Computed values

r2SCAN gives H4Li2Mg (space group Cmmm) a cell volume per atom of 10 Å3/atom.